Computed values

Q: What does PBEsol on HSE06 geometries give for the (Y_La–Al_La) defect complex in A-type La2O3 (charge -1, spin 1/2, about Cs symmetry, nucleus: La with 7 O at 2.41 to 2.94 Å, 3.64 Å from the atom with the most spin, mean of 2 alike) (remark: the isotropic part lacks core polarization)?
A: The ¹³⁹La isotropic hyperfine coupling constant is 20.7 MHz and the ¹³⁹La dipolar hyperfine term A_dip (A∥ = A_iso + 2A_dip) is 8.06 MHz.